{"formula": "TiSn₃S₂Se₆", "sg": "P3m1", "xc": "r2SCAN+D3(BJ)", "lattice constant a [Å]": 3.725, "lattice constant c [Å]": 24.39}
{"formula": "Ca₃Pd₂Sn₃", "sg": "P1̄", "case": "neutral Ca-site vacancy (14-fold site), 32-atom supercell, elemental reference states", "xc": "DFT-HSE06", "remark": "doubtful: it includes the strain energy of another functional's geometry", "defect formation energy [eV]": 2.18}
{"formula": "MgCu8In3", "sg": "Cm", "xc": "HISS", "density of states within about 0.4 eV of the Fermi level [states/eV per atom]": 0.282}
{"formula": "La₈P₄Se₃", "sg": "C2/m", "xc": "DFT-r2SCAN", "density of states within about 0.4 eV of the Fermi level [states/eV per atom]": 0.553, "shear modulus (Hill average) [GPa]": 38.24, "Young's modulus (Hill average) [GPa]": 96.38, "Poisson's ratio (Hill average)": 0.260, "longitudinal speed of sound in a polycrystal [km/s]": 4.638, "transverse speed of sound in a polycrystal [km/s]": 2.640}
{"formula": "EuVO4", "case": "(001) film, about 11 Å thick, with S for the outermost O", "xc": "DFT-HSE06", "remark": "doubtful: the k-mesh, or the interpolation on it, may be too coarse", "net moment [μB per atom]": 1.14}
{"formula": "Mg₂LaInSi", "sg": "I4mm", "xc": "DFT-HSE06", "density of states within about 0.4 eV of the Fermi level [states/eV per atom]": 0.385}
{"formula": "Be2Zn2Te3S", "sg": "Cm", "xc": "DFT-PBEsol", "static permittivity": 10.7}
{"formula": "Hf₄P₅", "sg": "I4/m", "xc": "DFT-PBEsol", "volume [Å³ per atom]": 19.0}